First-principles data

PBEsol+U predicts that AgCuSe (space group Cmcm) (+1.8% shear strain between [001] and [100]) has an energy relative to the unstrained structure of 0.233 meV per atom and a shear stress σ<sub>s</sub> of 0.218 GPa.
MACE-MPA-0 (machine-learned potential) gives Ge1 Ni2 Si1 (space group P2<sub>1</sub>/m) (+1.6% biaxial strain in the (100) plane) an energy relative to the unstrained structure of 3.386 meV per atom and a direction-averaged in-plane stress σ<sub>ip</sub> (positive for tension) of 2.604 GPa.
PET-MAD-S 1.6 (machine-learned potential) predicts that Ge2 Si1 Sn1 (space group R3m) (-1% biaxial strain in the (0001) plane) has an energy relative to the unstrained structure of 1.951 meV per atom and a direction-averaged in-plane stress σ<sub>ip</sub> (positive for tension) of -1.311 GPa.
PET-OMat-S (machine-learned potential) predicts that the chromium molybdenum nitride CrMoN<sub>2</sub> (space group Pmm2) (+1% biaxial strain in the (001) plane) has an energy relative to the unstrained structure of 3.901 meV per atom and a direction-averaged in-plane stress σ<sub>ip</sub> (positive for tension) of 6.765 GPa.
PET-MAD-S 1.6 (machine-learned potential) gives TaWMoN3 (space group R3) (+1.5% biaxial strain in the (0001) plane) an energy relative to the unstrained structure of 7.825 meV per atom and a direction-averaged in-plane stress σ<sub>ip</sub> (positive for tension) of 8.043 GPa.
PET-MAD-S 1.6 (machine-learned potential) gives KYF4 (space group R-3m) (-3.6% uniaxial strain along [11-20]) an energy relative to the unstrained structure of 5.524 meV per atom and an applied uniaxial stress (σ > 0 for tension) of -3.060 GPa.
PBE+D3 gives the indium telluride InTe (space group C2/m) (-0.75% biaxial strain in the (001) plane) (remark: doubtful: it relaxed to a cell whose proportions differ from the given one's by over 8%) an energy relative to the unstrained structure of 0.454 meV per atom and a direction-averaged in-plane stress σ<sub>ip</sub> (positive for tension) of -0.340 GPa.
PET-OMat-S (machine-learned potential) predicts that the rubidium iron molybdenum oxide RbFeMo<sub>2</sub>O<sub>8</sub> (space group P-3m1) (+3% uniaxial strain along [1-100]) has an energy relative to the unstrained structure of 4.205 meV per atom and an applied uniaxial stress (σ > 0 for tension) of 2.518 GPa.
r2SCAN+D3(BJ) gives antimonselite (Sb<sub>2</sub>Se<sub>3</sub>) (-0.75% biaxial strain in the (100) plane) an energy relative to the unstrained structure of 0.768 meV per atom and a direction-averaged in-plane stress σ<sub>ip</sub> (positive for tension) of -0.566 GPa.
PET-MAD-S 1.6+D3(BJ) (machine-learned potential) gives Ga1 In3 Se3 Te1 (space group Pm) (-0.75% biaxial strain in the (001) plane) an energy relative to the unstrained structure of 0.850 meV per atom and a direction-averaged in-plane stress σ<sub>ip</sub> (positive for tension) of -0.627 GPa.
CHGNet 0.3.0 (machine-learned potential) predicts that the lithium tantalum oxide LiTaO<sub>3</sub> (space group R-3c) (-1% uniaxial strain along [0001]) has an energy relative to the unstrained structure of 0.526 meV per atom and an applied uniaxial stress (σ > 0 for tension) of -1.528 GPa.
r2SCAN gives 6H-Ba<sub>4</sub>Ta<sub>2</sub>O<sub>9</sub> (space group P6<sub>3</sub>/m) (-2.4% biaxial strain in the (0001) plane) an energy relative to the unstrained structure of 9.847 meV per atom and a direction-averaged in-plane stress σ<sub>ip</sub> (positive for tension) of -3.775 GPa.
PBE+D3(BJ) gives Mo2 S2 Se1 Te1 (space group P3m1) (+1% uniaxial strain along [0001]) an energy relative to the unstrained structure of 0.275 meV per atom and an applied uniaxial stress (σ > 0 for tension) of 0.617 GPa.
LDA predicts that the sodium bismuth sulfide NaBiS<sub>2</sub> (space group R-3m) (+2.25% biaxial strain in the (0001) plane, other dimensions held) has an energy relative to the unstrained structure of 8.893 meV per atom and a direction-averaged in-plane stress σ<sub>ip</sub> (positive for tension) of 2.616 GPa.
WC gives AlTaO4 (space group Cmmm) (+3.6% shear strain between [100] and [001]) an energy relative to the unstrained structure of 4.831 meV per atom and a shear stress σ<sub>s</sub> of 4.163 GPa.
SevenNet-l3i5 (machine-learned potential) predicts that HfW2TiO8 (space group Cmmm) (+1% uniaxial strain along [001], other dimensions held) (remark: doubtful: it relaxed to a cell whose proportions differ from the given one's by over 8%) has an energy relative to the unstrained structure of 1.455 meV per atom and an applied uniaxial stress (σ > 0 for tension) of 3.838 GPa.